Task: estimate the r²SCAN+rVV10 on r²SCAN geometries result for cleavage through a sheet of Ni on Au sites in the (111) plane of Au (space group Fm-3m) (3.39 Ni per nm² or 1 per 4 primitive cells of the plane, neutral cell, cut between atomic planes 2.38 Å apart) (remark: the same calculation in r2SCAN missed its lab check).
Answer: change in the relaxed work of separation per Ni atom (its segregation energy from the crystal to the new surface, negative if it embrittles) 0.41 eV and relative change in the relaxed work of separation (from the pure crystal's) 9.1 %